Computed values

Within LAK on r2SCAN geometries, an In atom (bonded to 5 O; to 6 O without the defect; 2.55 Å from the defect) at an O vacancy holding one H (charge -1; as H on metal; the missing O was bonded to 2 In, 1 Ga and 1 Zn; nearest metals Zn at 1.8 Å, Ga at 1.9 Å, In at 2.0 Å, In at 2.6 Å and In at 3.8 Å) in low-density non-crystalline InGaZnO4 (mass density 5.24 g/cm³) (remark: such values missed their lab check, which had only other elements; a learned potential made the glass; it may ionize in a larger cell; metals trap two of the electrons, and in HSE06 such forms are almost never as stable as charge +1) is found to have a quadrupole coupling C_Q of ¹¹⁵In of -239 MHz.